At the r2SCAN level, Ni2GeSi (space group Pmn21) shows a ħω_p,a of 5.5 eV, a b-axis plasma energy of 5.5 eV and a ħω_p,c of 4.8 eV.
According to PBEsol+SOC, Bi2SbTe (space group R-3m) has a ħω_p,a of 6.8 eV and a ħω_p,c of 7.1 eV.
According to r2SCAN, Ti4N3 (space group R-3m) has a plasma frequency of 3.6 eV, a ⟨v_F²⟩^(1/2) of 0.34 ×10⁶ m/s, a spin-summed Fermi-level DOS of 0.45 per eV per atom, an electron-phonon coupling parameter λ_ep of 0.50, an electron-phonon coupling parameter for transport of 0.57 and a λ_tr-weighted median phonon energy of 33 meV.
At the r2SCAN level, ZrMoGe (space group Pnma) shows a plasma frequency of 3.0 eV, a ⟨v_F²⟩^(1/2) of 0.39 ×10⁶ m/s, a spin-summed Fermi-level DOS of 0.39 per eV per atom, an electron-phonon coupling parameter λ_ep of 0.33, an electron-phonon coupling parameter for transport of 0.32 and a λ_tr-weighted median phonon energy of 21 meV.
According to PBEsol+SOC, LaPt (space group Cmcm) has a ħω_p,a of 5.0 eV, a b-axis plasma energy of 4.0 eV and a ħω_p,c of 5.8 eV.
At the PBEsol+SOC level, PdTeI (space group P4_2/mmc) shows a plasma frequency of 3.8 eV, a ⟨v_F²⟩^(1/2) of 0.69 ×10⁶ m/s, a spin-summed Fermi-level DOS of 0.34 per eV per atom, an electron-phonon coupling parameter λ_ep of 0.47, an electron-phonon coupling parameter for transport of 0.55 and a λ_tr-weighted median phonon energy of 8.5 meV.
At the r2SCAN level, Zr4Al3 (space group P6/mmm) shows a ħω_p,a of 3.3 eV and a ħω_p,c of 5.0 eV.
According to r2SCAN, TaSi2 (space group I4/mmm) has a plasma frequency of 5.9 eV, a ⟨v_F²⟩^(1/2) of 0.86 ×10⁶ m/s, a spin-summed Fermi-level DOS of 0.26 per eV per atom, an electron-phonon coupling parameter λ_ep of 0.31, an electron-phonon coupling parameter for transport of 0.32 and a λ_tr-weighted median phonon energy of 31 meV. Experimentally, TaSi2 (P6222) has a plasma energy of 2.7 eV (optical).